{"formula": "low-density amorphous InGaZnO₄ (4.75 g/cm³)", "case": "12 O atoms (those within 4 Å of the defect) at an O vacancy (charge +2; the missing O was bonded to 3 In; nearest metals In at 2.2 Å, In at 2.3 Å, In at 2.6 Å, Ga at 3.3 Å and Zn at 3.7 Å)", "xc": "r²SCAN", "remark": "not checked against measurements; a learned potential made the glass; includes a lasting rearrangement of the glass; without the cell's charged background, about 0.2 eV higher per unit of positive charge", "initial-state contribution to the mean oxygen 1s binding-energy shift from the same atoms in the absence of the defect [eV]": 0.32}